Computed values

Within PBEsol ΔSCF on r2SCAN+rVV10 geometries, a surface O atom (bonded to H and Si, and to Nb of the adsorbate; level with the adsorbate-free surface's top heavy atom) beside the adsorbed product of the step O-H* + O-NbF4* → (O)2NbF3* + HF (earlier: NbF5 monomer binds at O-H and loses F as HF) on amorphous SiO2 with 4.1 OH per nm² (coverage 0.69 per nm²) (remark: its lab check passed, but had no case like this; one small patch, and a learned potential made the glass; the surface is metastable, as it has a lower form; the product may have lower forms) is found to have a binding energy E_b of the oxygen 1s level with respect to the vacuum level of the surface without adsorbates (calibrated to one measured line) of 539.94 eV and an O 1s relative binding energy (substrate line set to zero) of 1.78 eV.